Calculated properties

hydroxylated cubic bixbyite Y2O3(111) (3.1 bridging OH/nm²), surface Y atom (bonded to 5 O, and to O of the adsorbate; 1.5 Å below the adsorbate-free surface's top heavy atom) beside reacted EtOH (split into C2H5O (on Y) and H (on O)), 0.52 nm⁻² coverage | PBEsol ΔSCF on r²SCAN+rVV10 geometries (remark: its lab check passed, but had no case like this; other products may be lower; less sure for a transition metal in a compound) | Y 3d5/2 relative binding energy (substrate line set to zero): 0.13 eV